- PdNi₂Zn₃ intermetallic (P4/mmm), (110) surface, 3.9-Å-thick slab: DFT-r2SCAN E_surf 1.6 J/m2
- CsNa₂Bi intermetallic (P3̄m1), (101̄1) surface, 8.9-Å-thick slab: sX-LDA (remark: doubtful: it includes the strain energy of another functional's geometry) E_surf 0.3 J/m2
- ZrNi₂In₅ intermetallic (I4/mmm), (100) surface, 6.5-Å-thick slab: SevenNet-l3i5 (machine-learned potential) E_surf 0.8 J/m2
- HfZr₂Zn₃ intermetallic (P4/mmm), (110) surface, 9.3-Å-thick slab: PET-OMat-S (machine-learned potential) E_surf 1.6 J/m2
- VRh₂Pt intermetallic (Ama2), (100) surface, 8.6-Å-thick slab: r2SCAN+SOC (remark: doubtful: it includes the strain energy of another functional's geometry) E_surf 2.3 J/m2
- Pd₇Ag₂ intermetallic (P3̄1m), (112̄0) surface, 9.6-Å-thick slab: EAM (force field) E_surf 1.6 J/m2
- HgTl intermetallic (Pm3̄m), (110) surface, 13.3-Å-thick slab: vdW-DF E_surf 0.3 J/m2
- C40 TaGe₂, (0001) surface, 9.0-Å-thick slab: DFT-r2SCAN E_surf 1.9 J/m2